Computed values

When Ru on Al's site in wurtzite AlN [P63mc] (charge 0, spin 1/2, about C1 symmetry, nucleus: Ru with 4 N at 2.01 to 2.10 Å, part of the defect and with the most spin) is calculated with r2SCAN on HSE06 geometries, the Voronoi atomic spin population ρ is 0.666 electrons.

We ran DD-PBE0 on HSE06 geometries on interstitial O next to interstitial O in HfO2 [Pca21] (charge -1, spin 1/2, about C1 symmetry, nucleus: Hf with 9 O at 2.03 to 2.85 Å, 2.08 Å from the atom with the most spin) (remark: this charge is never the stable one; the electron may be partly the host's own) and found that its Voronoi atomic spin population ρ is -0.013 electrons.

When the complex formed by a N dopant on an O site and a F dopant on an O site in zircon-type ZrSiO₄ (charge +1, spin 1/2, about Cs symmetry, nucleus: Si with 3 O at 1.62 to 1.63 Å and 1 N at 1.74 Å, 1.74 Å from the atom with the most spin) is calculated with DD-PBE0 on HSE06 geometries, the Voronoi atomic spin population ρ is 0.014 electrons.

When the complex formed by a substitutional Pt impurity and a substitutional Ga impurity in diamond cubic silicon [Fd3̄m, cubic] (charge 0, spin 1/2, about Cs symmetry, nucleus: Si with 4 Si at 2.35 to 2.36 Å, 5.99 Å from the atom with the most spin, mean of 2 alike) is calculated with HSE06, the Voronoi atomic spin population ρ is 0.019 electrons, the spin-up minus spin-down s occupation in the atom's PAW sphere is 0.002 electrons, the p contribution to the site's PAW-sphere spin magnetisation is 0.007 electrons and the d-projected spin magnetization within the atom's PAW sphere is 0.001 electrons.

We ran r2SCAN on HSE06 geometries on the complex formed by F in an interstitial position and a Be dopant on a Ga site in alpha-gallium nitride (charge -1, spin 1/2, about Cs symmetry, nucleus: F with 1 Be at 1.54 Å, part of the defect, 2.05 Å from the atom with the most spin) and found that its Voronoi atomic spin population ρ is 0.106 electrons.

When F on O's site next to Ti on Ga's site in beta-Ga2O3 [C2/m] (charge +1, spin 1/2, on the O site with 3 Ga at a mean 1.91 Å and the Ga site with 6 O at a mean 2.00 Å, about C1 symmetry, nucleus: F with 1 Ga at 1.93 Å and 1 Ti at 2.14 Å, part of the defect, 2.14 Å from the atom with the most spin) is calculated with PBEsol on HSE06 geometries, the Voronoi atomic spin population ρ is 0.021 electrons.

We ran HSE06 on a Tc dopant on a Ge site in rutile germanium dioxide (charge +2, spin 1/2, about D2h symmetry, nucleus: Tc with 6 O at 1.88 Å, part of the defect and with the most spin) and found that its Voronoi atomic spin population ρ is 0.846 electrons, its spin-up minus spin-down s occupation in the atom's PAW sphere is 0.006 electrons, its p contribution to the site's PAW-sphere spin magnetisation is 0.004 electrons, its d-projected spin magnetization within the atom's PAW sphere is 0.829 electrons and its f component of the site's PAW-sphere spin magnetisation is 0.002 electrons.

We ran r2SCAN on HSE06 geometries on the complex formed by H in an interstitial position and a Nb dopant on a Zr site in monoclinic zirconia [P2₁/c, monoclinic] (charge +1, spin 1/2, about C1 symmetry, nucleus: Zr with 7 O at 2.05 to 2.26 Å, 3.54 Å from the atom with the most spin) and found that its Voronoi atomic spin population ρ is 0.005 electrons.

We ran DD-PBE0 on HSE06 geometries on the complex formed by a C vacancy and a P dopant on a Si site in β-silicon carbide (3C polytype, charge +2, spin 1/2, about C3v symmetry, nucleus: Si with 4 C at 1.87 to 1.91 Å, 3.03 Å from the atom with the most spin, mean of 3 alike) and found that its Voronoi atomic spin population ρ is 0.017 electrons.

When Ti on Mg's site next to interstitial H in MgO [Fm-3m] (charge -1, spin 1, about C3v symmetry, nucleus: Ti with 1 H at 1.69 Å and 6 O at 2.23 to 2.25 Å, part of the defect and with the most spin) is calculated with HSE06, the Voronoi atomic spin population ρ is 1.632 electrons, the spin-up minus spin-down s occupation in the atom's PAW sphere is 0.009 electrons, the p contribution to the site's PAW-sphere spin magnetisation is 0.012 electrons and the d-projected spin magnetization within the atom's PAW sphere is 1.562 electrons.

We ran DD-PBE0 on HSE06 geometries on a Hg dopant on a Si site in β-silicon nitride [P6₃/m, hexagonal] (charge -1, spin 1/2, about Cs symmetry, nucleus: Si with 4 N at 1.66 to 1.75 Å, 4.17 Å from the atom with the most spin, mean of 2 alike) and found that its Voronoi atomic spin population ρ is 0.003 electrons.

When a Ni dopant on a Si site in sinoite (disilicon dinitride oxide) (charge -1, spin 3/2, about C1 symmetry, nucleus: Ni with 1 O at 1.78 Å and 3 N at 1.87 to 1.88 Å, part of the defect and with the most spin) is calculated with DD-PBE0 on HSE06 geometries, the Voronoi atomic spin population ρ is 2.128 electrons.